Relaxed structures from a DFT study of interstitial Ga near the interface of amorphous HfO2 on amorphous InGaZn4O7

They can include metastable forms and reference structures, such as a clean host or a free molecule. Learned potentials proposed many of the starting structures, and made any amorphous part.

A periodic cell (Ga12Hf40In11O157Zn44, charge +1), relaxed in r2SCAN:
264
Lattice="11 0 0 0 11 0 0 0 26.5684" pbc="T T T"
O 4.431 8.647 0.107
Ga 10.112 0.937 0.333
O 0.05 6.816 0.445
O 3.074 6.457 0.587
In 1.699 2.482 0.901
O 9.665 8.898 0.914
O 6.825 9.044 0.87
Zn 7.285 7.164 1.056
O 6.188 5.567 1.269
Zn 2.954 8.309 1.409
O 5.114 0.008 1.509
Zn 5.857 1.836 1.456
O 1.571 4.451 1.513
O 1.882 9.877 1.453
In 8.146 10.543 1.547
O 10.762 2.063 1.852
Zn 0.053 9.854 1.895
Zn 4.418 5.902 1.958
Zn 10.027 7.242 2.017
Zn 3.313 10.992 2.229
O 7.663 1.548 2.368
Zn 5.595 9.201 2.444
O 5.206 3.369 2.489
O 2.563 1.758 2.621
O 8.786 4.249 2.713
Zn 6.805 4.409 2.725
Ga 9.169 2.488 2.793
O 4.343 7.802 2.799
O 8.297 7.194 2.853
Zn 1.466 5.208 3.256
O 7.102 10.001 3.522
O 0.054 6.503 3.624
Zn 0.87 1.943 3.711
O 3.43 5.49 3.658
In 3.68 3.239 3.809
O 10.436 9.334 3.763
O 4.026 10.52 4.035
Zn 5.82 0.257 4.344
In 8.905 5.696 4.253
Zn 8.103 8.643 4.396
O 9.947 1.921 4.458
O 1.676 3.579 4.468
Ga 3.722 7.162 4.487
O 2.214 8.357 4.54
O 6.949 4.9 4.663
Ga 0.404 7.997 4.683
Zn 10.117 10.984 4.741
O 5.013 2.062 5.01
O 1.271 0.333 5.086
Ga 2.726 10.05 5.185
Zn 6.329 3.356 5.536
O 8.217 7.237 5.695
O 5.04 7.425 5.717
O 9.98 4.962 5.91
Zn 0.978 4.705 5.977
Zn 9.541 3.053 6.149
O 8.89 10.406 6.087
Zn 6.451 6.147 6.183
O 6.014 10.858 6.349
O 2.246 6.067 6.417
O 0.023 7.977 6.474
Ga 1.183 1.362 6.646
O 7.755 2.42 6.727
Zn 4.666 1.286 6.756
Zn 5.35 9.019 6.766
Ga 7.681 0.503 6.934
O 0.419 2.99 6.937
O 5.291 4.495 6.919
O 3.301 9.531 6.886
In 9.437 6.618 7.347
O 2.848 1.157 7.408
Zn 10.202 9.582 7.354
Zn 3.645 5.286 7.502
Zn 1.921 7.621 7.585
O 0.089 0.314 7.7
O 7.58 5.551 7.966
O 6.337 8.356 8.356
O 5.231 2.004 8.493
In 6.545 3.665 8.452
Ga 2.653 10.457 8.464
O 7.701 0.27 8.743
Zn 0.624 3.897 8.737
O 10.66 5.582 8.731
O 9.405 8.401 8.737
O 1.427 9.084 8.797
O 2.58 4.131 8.921
O 3.492 6.9 8.884
Zn 3.311 2.348 9.206
Ga 0.224 0.932 9.44
Zn 4.625 8.361 9.467
Zn 5.74 0.545 9.632
In 6.715 6.465 9.632
O 4.185 10.253 9.592
O 2.026 0.763 9.827
O 10.655 2.601 9.819
In 7.707 9.348 9.795
O 5.343 4.882 10.048
In 10.95 8.945 10.316
Zn 8.277 1.357 10.418
O 7.369 3.117 10.409
O 10.094 10.876 10.378
In 3.284 5.503 10.462
Ga 10.275 5.922 10.473
O 8.422 6.12 10.882
O 6.045 8.004 10.874
O 4.075 2.083 11.032
O 0.549 7.108 11.062
O 6.908 10.986 11.092
Zn 5.577 3.335 11.372
O 8.938 8.859 11.492
In 3.32 10.981 11.525
Zn 8.414 4.267 11.641
O 10.415 4.555 11.726
Zn 10.771 2.63 11.779
O 1.578 9.784 11.909
O 2.281 4.58 12.084
O 3.712 6.873 12.12
Zn 2.068 7.948 12.17
Zn 9.403 10.625 12.24
O 9.085 1.599 12.289
Zn 2.751 2.661 12.404
Zn 8.289 7.388 12.551
Ga 5.16 7.947 12.593
O 4.702 9.74 12.586
Zn 6.377 10.77 12.937
O 1.019 1.823 12.979
Zn 0.574 5.44 13.068
O 5.144 3.998 13.162
O 6.54 7.013 13.425
O 3.706 0.947 13.451
O 8.181 4.1 13.566
Zn 3.5 5.133 13.588
Zn 1.038 10.869 13.686
O 6.544 1.604 13.774
O 1.382 7.118 13.772
Ga 8.273 2.267 13.858
O 9.542 6.666 13.878
O 10.207 9.974 13.868
Zn 6.478 5.072 13.985
Zn 10.743 8.124 14.314
O 7.162 9.575 14.274
O 2.961 3.212 14.415
O 10.941 4.271 14.637
Zn 4.073 10.264 14.596
Hf 4.812 2.227 14.668
O 4.517 8.212 14.72
O 2.177 9.727 14.871
Hf 1.145 2.696 14.991
O 9.318 1.52 15.177
Hf 9.286 5.257 15.335
O 3.125 5.762 15.405
Hf 2.573 7.715 15.408
Hf 8.738 10.319 15.361
Hf 6.502 7.832 15.529
O 0.985 0.863 15.614
O 7.268 5.886 15.615
O 4.762 0.681 16.015
O 5.136 3.767 16.014
O 0.642 7.939 16.15
O 8.462 8.342 16.114
O 8.215 3.756 16.236
O 7.532 0.457 16.535
O 10.248 9.997 16.61
O 1.843 3.309 16.827
Hf 1.308 10.275 16.86
O 5.374 6.555 17.011
O 5.864 9.09 17.012
Hf 3.41 4.62 17.063
O 9.818 6.018 17.125
Hf 8.744 2.051 17.208
O 2.89 8.768 17.182
Hf 6.61 4.707 17.366
Hf 10.089 8.029 17.444
Hf 5.842 0.049 17.656
O 1.946 0.675 18.106
O 10.26 3.498 18.076
Hf 4.449 7.913 18.186
O 10.157 1.018 18.302
O 7.25 2.841 18.318
O 2.968 6.191 18.269
Hf 0.916 2.289 18.53
O 4.887 4.239 18.477
O 0.317 9.388 18.646
O 7.691 5.806 18.747
O 8.759 8.659 18.912
O 7.494 0.251 19.001
O 4.703 9.874 18.966
O 5.098 1.476 19.214
Hf 9.573 5.09 19.18
O 2.312 3.757 19.265
O 0.302 6.819 19.321
Hf 9.371 10.588 19.572
O 5.661 7.411 19.792
Hf 1.872 5.661 20.043
Hf 4.196 3.207 20.067
Hf 7.202 1.958 20.275
Hf 7.679 7.65 20.26
O 8.626 3.63 20.39
Hf 1.069 8.746 20.35
O 0.617 1.973 20.545
O 2.8 7.583 20.514
O 2.4 10.272 20.636
Hf 4.359 10.954 20.568
O 8.972 1.107 20.841
O 10.942 4.636 20.752
O 9.018 6.394 20.912
O 5.912 3.381 21.106
O 3.648 5.047 21.117
O 10.88 10.333 21.073
O 3.328 1.646 21.203
O 8.364 9.496 21.304
O 6.178 0.496 21.43
Hf 9.982 2.716 21.575
Hf 4.708 7.359 21.609
Hf 1.567 0.696 21.852
O 4.751 9.417 21.874
O 10.98 7.972 22.043
O 6.733 7.923 22.13
O 1.471 5.952 22.236
Hf 10.277 5.869 22.418
O 5.702 5.846 22.636
O 7.91 2.515 22.707
Hf 6.656 9.98 22.659
Hf 6.595 4.067 22.93
Hf 9.925 9.841 22.9
O 10.832 1.195 22.994
O 1.848 3.343 22.992
Hf 3.112 4.758 23.082
O 1.507 9.756 23.094
O 10.318 3.891 23.248
O 3.59 7.318 23.307
O 8.289 5.477 23.371
Hf 1.56 7.687 23.446
O 4.693 3.475 23.622
O 8.298 10.881 23.565
O 2.303 1.027 23.835
O 8.848 8.258 23.797
Hf 7.127 7.059 24.08
O 5.732 0.638 24.239
Hf 0.635 2.557 24.425
O 10.997 6.666 24.363
O 6.073 8.89 24.483
Hf 7.689 1.495 24.624
Hf 4.066 1.897 24.824
O 2.534 5.718 24.781
Zn 9.146 4.242 24.925
O 10.712 9.704 24.881
O 7.261 3.588 24.972
Hf 1.787 10.423 25.073
O 5.622 6.112 25.222
O 2.159 8.419 25.27
O 9.511 1.91 25.405
Hf 3.973 7.211 25.421
O 2.431 3.026 25.605
Hf 9.896 7.957 25.632
O 10.961 4.061 25.737
O 3.642 0.051 25.755
O 8.215 6.863 25.883
O 0.838 0.996 26.095
Hf 5.57 10.222 26.055
Zn 5.945 4.401 26.249
O 7.247 0.441 26.327
O 5.117 2.609 26.348
Hf 1.278 5.445 26.374

A periodic cell (Ga12Hf40In11O157Zn44, charge +2, net moment 1 μB), relaxed in r2SCAN:
264
Lattice="11 0 0 0 11 0 0 0 26.5684" pbc="T T T"
O 4.415 8.628 0.111
Ga 10.059 0.933 0.152
O 0.001 6.974 0.494
O 3.015 6.453 0.625
In 1.592 2.509 0.882
O 6.769 8.982 0.916
O 9.691 9.178 0.967
Zn 7.253 7.115 1.08
O 6.162 5.526 1.286
Zn 5.88 1.812 1.449
O 1.952 9.908 1.414
O 1.384 4.471 1.487
Zn 2.979 8.306 1.458
O 5.162 10.987 1.511
In 8.036 10.476 1.608
O 10.682 1.83 1.788
Zn 4.412 5.927 1.976
Zn 0.218 9.771 2.003
Zn 9.982 7.345 2.05
Zn 3.353 0.052 2.193
O 7.725 1.458 2.331
O 5.261 3.289 2.529
Zn 5.553 9.151 2.515
O 2.533 1.789 2.58
O 8.797 4.194 2.724
Zn 6.814 4.391 2.741
Ga 9.191 2.439 2.796
O 8.286 7.207 2.855
O 4.304 7.762 2.869
Zn 1.445 5.192 3.238
O 3.42 5.434 3.632
O 0.043 6.51 3.619
O 7.056 9.974 3.578
Zn 0.914 1.906 3.752
In 3.692 3.225 3.806
O 10.473 9.342 3.778
O 4.006 10.538 4.011
In 8.915 5.7 4.241
Zn 5.787 0.258 4.376
O 9.995 1.903 4.45
O 1.681 3.57 4.459
O 2.2 8.355 4.521
Ga 3.642 7.062 4.592
Zn 8.065 8.721 4.58
O 6.972 4.887 4.666
Ga 0.403 7.976 4.704
Zn 10.154 10.976 4.801
O 5.011 2.055 5.029
O 1.281 0.323 5.101
Ga 2.735 10.032 5.176
Zn 6.353 3.338 5.542
O 8.226 7.215 5.713
O 5.041 7.396 5.726
O 10.011 4.969 5.897
Zn 1.017 4.728 5.958
O 8.87 10.322 6.064
Zn 9.569 3.064 6.152
Zn 6.458 6.128 6.19
O 2.348 6.114 6.288
O 6.009 10.835 6.363
O 0.045 7.953 6.492
Ga 1.191 1.372 6.659
O 7.788 2.383 6.687
Zn 4.68 1.286 6.776
Zn 5.343 8.991 6.776
Ga 7.693 0.474 6.927
O 0.459 3.018 6.924
O 5.298 4.48 6.91
O 3.287 9.492 6.88
O 2.854 1.131 7.401
In 9.443 6.604 7.363
Zn 10.252 9.568 7.392
Zn 3.665 5.302 7.504
Zn 1.972 7.671 7.543
O 0.011 0.371 7.666
O 7.585 5.536 7.97
O 6.341 8.344 8.357
O 5.231 2.004 8.502
In 6.534 3.671 8.465
Ga 2.657 10.461 8.467
O 7.705 0.263 8.735
Zn 0.629 3.893 8.741
O 10.675 5.579 8.73
O 9.406 8.39 8.741
O 1.371 9.135 8.747
O 2.59 4.149 8.891
O 3.465 6.92 8.859
Zn 3.306 2.36 9.21
Ga 0.208 0.937 9.427
Zn 4.634 8.356 9.475
Zn 5.741 0.54 9.635
In 6.729 6.466 9.639
O 4.178 10.249 9.59
O 2.013 0.777 9.81
O 10.653 2.608 9.817
In 7.716 9.348 9.798
O 5.332 4.896 10.034
In 10.955 8.952 10.332
Zn 8.272 1.363 10.415
O 7.361 3.125 10.412
O 10.084 10.878 10.367
In 3.271 5.52 10.454
Ga 10.289 5.924 10.473
O 8.435 6.124 10.879
O 6.051 8.009 10.874
O 4.068 2.091 11.028
O 0.574 7.109 11.041
O 6.912 10.986 11.086
Zn 5.569 3.346 11.374
O 8.948 8.861 11.495
In 3.313 10.993 11.526
Zn 8.421 4.272 11.642
O 10.422 4.559 11.726
Zn 10.773 2.633 11.779
O 1.574 9.79 11.894
O 2.284 4.589 12.077
O 3.714 6.887 12.101
Zn 2.074 7.959 12.169
Zn 9.401 10.634 12.236
O 9.084 1.607 12.281
Zn 2.749 2.67 12.406
Zn 8.293 7.391 12.552
Ga 5.16 7.957 12.595
O 4.699 9.75 12.576
Zn 6.373 10.779 12.934
O 1.019 1.829 12.982
Zn 0.573 5.446 13.072
O 5.144 4.009 13.159
O 3.705 0.957 13.449
O 6.542 7.017 13.42
O 8.184 4.107 13.566
Zn 3.499 5.139 13.587
Zn 1.033 10.884 13.691
O 6.542 1.612 13.767
O 1.382 7.127 13.764
Ga 8.271 2.274 13.852
O 9.548 6.67 13.875
O 10.208 9.984 13.863
Zn 6.481 5.077 13.984
Zn 10.742 8.134 14.308
O 7.161 9.58 14.266
O 2.964 3.223 14.411
O 10.944 4.279 14.64
Zn 4.072 10.274 14.592
Hf 4.813 2.236 14.668
O 4.516 8.219 14.705
O 2.175 9.742 14.867
Hf 1.15 2.708 14.994
O 9.313 1.524 15.17
Hf 9.288 5.264 15.335
O 3.123 5.775 15.404
Hf 2.57 7.727 15.399
Hf 8.736 10.33 15.353
Hf 6.504 7.837 15.518
O 0.98 0.879 15.625
O 7.271 5.894 15.614
O 4.761 0.688 16.011
O 5.141 3.778 16.013
O 0.639 7.949 16.143
O 8.461 8.348 16.105
O 8.218 3.764 16.237
O 7.53 0.463 16.532
O 10.242 10.008 16.606
O 1.854 3.323 16.83
Hf 1.305 10.282 16.859
O 5.369 6.553 17.005
O 5.864 9.092 17.002
Hf 3.416 4.64 17.066
O 9.819 6.025 17.13
Hf 8.746 2.056 17.202
O 2.89 8.77 17.177
Hf 6.61 4.709 17.362
Hf 10.082 8.04 17.431
Hf 5.842 0.052 17.648
O 1.951 0.676 18.108
O 10.263 3.503 18.075
Hf 4.453 7.917 18.174
O 10.159 1.024 18.298
O 7.253 2.844 18.317
O 2.971 6.199 18.289
Hf 0.925 2.294 18.518
O 4.889 4.24 18.478
O 0.312 9.391 18.637
O 7.689 5.817 18.753
O 8.756 8.655 18.911
O 7.495 0.251 18.996
O 4.714 9.87 18.964
O 5.103 1.476 19.215
Hf 9.573 5.091 19.175
O 2.312 3.759 19.275
O 0.311 6.83 19.342
Hf 9.37 10.591 19.555
O 5.647 7.404 19.797
Hf 4.196 3.206 20.064
Hf 1.873 5.657 20.058
Hf 7.673 7.634 20.244
Hf 7.202 1.956 20.269
Hf 1.058 8.733 20.341
O 8.623 3.63 20.389
O 0.623 1.975 20.536
O 2.781 7.577 20.56
O 2.403 10.258 20.623
Hf 4.362 10.948 20.563
O 10.94 4.64 20.75
O 8.975 1.103 20.837
O 9.015 6.387 20.915
O 5.91 3.38 21.108
O 3.653 5.059 21.124
O 10.882 10.329 21.061
O 3.329 1.638 21.19
O 8.365 9.49 21.303
O 6.18 0.486 21.428
Hf 9.989 2.714 21.558
Hf 4.702 7.359 21.611
Hf 1.574 0.685 21.826
O 4.745 9.408 21.883
O 6.736 7.905 22.13
O 10.967 7.968 22.056
O 1.455 5.942 22.269
Hf 10.271 5.872 22.414
Hf 6.66 9.964 22.645
O 7.906 2.511 22.704
O 5.684 5.845 22.663
Hf 6.6 4.075 22.921
Hf 9.915 9.855 22.871
O 10.854 1.205 22.979
O 1.903 3.362 22.996
Hf 3.159 4.794 23.098
O 1.512 9.745 23.088
O 10.34 3.894 23.231
O 3.581 7.266 23.326
O 8.298 5.486 23.389
Hf 1.556 7.688 23.44
O 8.293 10.89 23.543
O 4.71 3.473 23.638
O 2.325 1.017 23.811
O 8.853 8.269 23.798
Hf 7.124 7.062 24.094
O 5.733 0.613 24.242
Hf 0.683 2.576 24.379
O 10.994 6.706 24.434
O 6.085 8.886 24.484
Hf 7.632 1.488 24.584
Hf 4.062 1.892 24.829
O 2.515 5.683 24.827
Zn 9.158 4.176 24.894
O 10.695 9.764 24.873
O 7.253 3.591 24.957
Hf 1.802 10.423 25.055
O 9.481 1.967 25.32
O 5.617 6.118 25.25
O 2.148 8.413 25.268
Hf 3.941 7.178 25.448
O 2.454 2.964 25.625
Hf 9.873 8.044 25.628
O 10.988 4.063 25.725
O 3.653 0.036 25.754
O 8.204 6.956 25.917
O 0.812 0.986 26.047
Hf 5.571 10.189 26.056
Zn 5.941 4.384 26.239
O 7.322 0.354 26.3
O 5.172 2.568 26.339
Hf 1.183 5.55 26.37

A periodic cell (Ga12Hf40In11O157Zn44, charge +1), relaxed in r2SCAN:
264
Lattice="11 0 0 0 11 0 0 0 26.5684" pbc="T T T"
O 4.407 8.569 0.089
O 0.017 7.041 0.577
O 2.968 6.426 0.684
In 1.471 2.43 0.868
Zn 7.415 7.058 1.037
O 6.774 8.936 0.98
O 9.804 9.468 1.105
Zn 0.219 10.737 1.13
O 6.179 5.539 1.282
Zn 5.897 1.817 1.483
O 1.313 4.402 1.498
Zn 2.878 8.311 1.472
O 1.931 9.931 1.513
O 5.203 10.983 1.538
In 8.028 10.422 1.742
Zn 4.45 5.971 2.005
O 10.87 1.548 2.051
Zn 3.354 0.026 2.225
Zn 10.195 7.857 2.233
O 7.801 1.407 2.27
O 2.645 1.824 2.505
O 5.383 3.279 2.582
Zn 5.599 9.035 2.619
O 8.893 4.09 2.704
Zn 6.933 4.388 2.694
O 8.438 7.177 2.725
Ga 9.294 2.331 2.787
O 4.238 7.762 2.89
Zn 1.464 5.156 3.226
O 3.446 5.399 3.626
Zn 0.985 1.841 3.735
O 0.129 6.505 3.664
O 7.055 9.929 3.662
In 3.731 3.209 3.761
O 10.246 9.159 4.019
O 4.031 10.528 4.035
In 9.027 5.719 4.13
Zn 5.797 0.241 4.423
O 9.951 1.856 4.531
O 1.716 3.515 4.458
O 7.073 4.891 4.623
Ga 3.6 7.012 4.647
O 2.197 8.349 4.585
Zn 8.267 8.812 4.696
Ga 0.418 7.936 4.807
Zn 10.196 10.938 4.783
O 5.04 2.055 5.034
O 1.3 0.303 5.106
Ga 2.752 10.018 5.189
Zn 6.377 3.366 5.482
O 8.272 7.191 5.699
O 5.052 7.387 5.716
Zn 1.046 4.7 5.924
O 10.047 4.966 5.862
Zn 9.568 3.073 6.11
Zn 6.52 6.145 6.107
O 8.89 10.361 6.134
O 2.399 6.097 6.251
O 6.018 10.846 6.408
O 0.11 7.91 6.613
Ga 1.2 1.373 6.65
O 7.776 2.42 6.729
Zn 4.688 1.312 6.783
Zn 5.358 8.984 6.762
O 0.469 3.013 6.93
O 5.347 4.501 6.875
O 3.304 9.496 6.904
Ga 7.698 0.509 6.958
In 9.465 6.569 7.349
O 2.864 1.142 7.407
Zn 10.253 9.558 7.416
Zn 3.713 5.3 7.487
Zn 1.992 7.668 7.576
O 0.078 0.337 7.691
O 7.624 5.53 7.979
In 6.584 3.665 8.423
O 6.352 8.351 8.355
O 5.241 2.027 8.511
Ga 2.668 10.475 8.477
Zn 0.646 3.893 8.728
O 10.696 5.576 8.74
O 7.713 0.287 8.765
O 3.482 6.922 8.842
O 9.406 8.39 8.768
O 1.427 9.13 8.823
O 2.61 4.162 8.878
Zn 3.322 2.375 9.208
Ga 0.231 0.941 9.439
Zn 4.639 8.373 9.46
Zn 5.747 0.561 9.644
In 6.737 6.474 9.613
O 4.195 10.266 9.601
O 2.036 0.798 9.829
O 10.664 2.612 9.81
In 7.716 9.358 9.804
O 5.339 4.912 10.019
In 10.951 8.959 10.342
Zn 8.272 1.378 10.427
O 7.368 3.141 10.408
In 3.285 5.529 10.443
O 10.102 10.893 10.386
Ga 10.285 5.933 10.47
O 8.433 6.14 10.88
O 6.052 8.012 10.863
O 4.08 2.111 11.034
O 0.555 7.117 11.072
O 6.912 10.999 11.103
Zn 5.575 3.375 11.358
In 3.318 0.004 11.529
O 8.942 8.88 11.508
Zn 8.414 4.288 11.639
O 10.413 4.568 11.726
Zn 10.765 2.646 11.768
O 1.578 9.804 11.916
O 2.28 4.61 12.063
O 3.712 6.9 12.094
Zn 2.074 7.97 12.176
Zn 9.393 10.651 12.243
O 9.079 1.623 12.292
Zn 2.746 2.689 12.383
Zn 8.293 7.401 12.548
Ga 5.162 7.966 12.576
O 4.7 9.755 12.58
Zn 6.365 10.798 12.943
O 1.021 1.837 12.954
Zn 0.565 5.469 13.062
O 5.139 4.029 13.155
O 6.54 7.037 13.417
O 3.705 0.958 13.453
O 8.174 4.126 13.563
Zn 3.486 5.149 13.59
Zn 1.034 10.884 13.677
O 6.535 1.632 13.777
O 1.383 7.137 13.775
Ga 8.264 2.294 13.861
O 9.544 6.683 13.878
O 10.2 9.994 13.868
Zn 6.472 5.098 13.979
Zn 10.739 8.145 14.317
O 7.154 9.599 14.273
O 2.952 3.233 14.381
O 10.93 4.288 14.625
Zn 4.068 10.279 14.593
Hf 4.8 2.255 14.665
O 4.506 8.226 14.715
O 2.172 9.742 14.872
Hf 1.134 2.712 14.959
O 9.308 1.545 15.178
Hf 9.277 5.273 15.331
O 3.112 5.777 15.414
Hf 2.569 7.731 15.415
Hf 8.731 10.348 15.356
Hf 6.502 7.859 15.515
O 0.968 0.881 15.587
O 7.262 5.911 15.608
O 4.751 0.704 16.009
O 5.115 3.788 16.024
O 0.632 7.96 16.15
O 8.454 8.365 16.11
O 8.193 3.774 16.227
O 7.516 0.489 16.524
O 10.232 10.018 16.605
O 1.83 3.334 16.788
Hf 1.297 10.295 16.84
O 5.376 6.58 17.007
O 5.86 9.117 16.993
Hf 3.391 4.65 17.089
O 9.8 6.037 17.122
Hf 8.724 2.082 17.215
O 2.888 8.79 17.189
Hf 6.6 4.741 17.366
Hf 10.08 8.049 17.447
Hf 5.835 0.08 17.64
O 1.955 0.706 18.056
O 10.238 3.522 18.075
Hf 4.457 7.933 18.176
O 10.166 1.041 18.268
O 7.26 2.905 18.346
O 2.967 6.235 18.289
Hf 0.92 2.314 18.477
O 4.886 4.284 18.48
O 0.309 9.416 18.619
O 7.675 5.855 18.757
O 8.739 8.684 18.923
O 7.512 0.326 18.984
O 4.747 9.875 18.968
O 5.069 1.493 19.173
O 2.316 3.801 19.198
Hf 9.565 5.121 19.182
O 0.294 6.854 19.291
Hf 9.372 10.633 19.537
O 5.615 7.415 19.824
Hf 4.178 3.23 20.05
Hf 1.838 5.672 20.058
Hf 7.23 2.007 20.299
Hf 7.642 7.665 20.253
Hf 1.095 8.776 20.313
O 8.647 3.661 20.432
O 0.668 1.985 20.487
O 2.392 10.331 20.516
Hf 4.342 10.986 20.528
O 2.772 7.574 20.585
O 10.963 4.669 20.705
O 9.01 1.151 20.833
O 8.991 6.428 20.918
O 10.878 10.325 21.034
O 5.892 3.421 21.071
O 3.341 1.677 21.194
O 3.571 4.994 21.169
O 8.323 9.537 21.299
O 6.161 0.525 21.39
Hf 10.091 2.761 21.53
Hf 4.661 7.375 21.646
Hf 1.597 0.71 21.844
O 4.686 9.459 21.907
O 0.019 7.985 21.989
O 6.672 8.001 22.161
O 1.412 5.939 22.289
Hf 10.186 5.928 22.493
O 5.74 5.883 22.597
O 7.736 2.438 22.684
Hf 6.553 10.053 22.657
Hf 9.893 9.717 22.75
O 10.845 1.157 22.925
Hf 6.495 4.06 22.922
O 1.699 3.225 22.958
O 1.731 9.726 22.962
Hf 2.912 4.663 23.103
O 10.275 3.942 23.191
O 8.214 5.386 23.362
O 3.576 7.245 23.369
Hf 1.552 7.727 23.436
O 4.599 3.484 23.629
O 8.982 7.95 23.556
O 8.297 10.769 23.668
O 2.36 0.984 23.798
Hf 7.133 6.996 24.012
O 5.686 0.587 24.234
O 0.035 6.6 24.423
Hf 0.5 2.434 24.492
Hf 7.681 1.615 24.582
O 6.355 8.998 24.599
O 10.881 9.452 24.61
Hf 4.038 1.889 24.846
Zn 9.127 4.185 24.912
O 2.498 5.571 24.888
O 7.161 3.603 24.96
Hf 1.819 10.398 24.978
O 9.485 2.075 25.066
O 5.619 6.131 25.21
O 2.192 8.38 25.268
Ga 8.155 9.746 25.407
Hf 3.878 7.067 25.485
O 2.368 2.869 25.621
Hf 9.929 7.899 25.629
O 3.603 0.04 25.809
O 10.949 4.055 25.758
O 8.279 6.74 25.836
O 0.754 0.807 26.032
Hf 5.42 10.208 26.173
O 7.341 0.26 26.259
Zn 5.911 4.398 26.265
O 5.163 2.547 26.363
Hf 1.124 5.539 26.428
